r2SCAN run on NiTe7Se8O32 (P1) finished: shear modulus = 21 GPa, elastic modulus = 52 GPa
r2SCAN run on GaSi₃C₃N (Pm, monoclinic), interstitial H atom (Hᵢ) finished: binding energy of a single interstitial H atom = -2.92 eV, relaxation volume of one H interstitial = 2.3 Å3, net spin moment change of the simulation cell after inserting one hydrogen atom = 1 μ_B
HSE06 run on ordered Sn₀.₅Ge₀.₅O₂ (I4₁md, tetragonal) finished: magnetization M = 0.00 μ_B/atom
r2SCAN+rVV10 run on Ba2PbUO6 (Fm-3m) finished: magnetization M = 0.00 μ_B/atom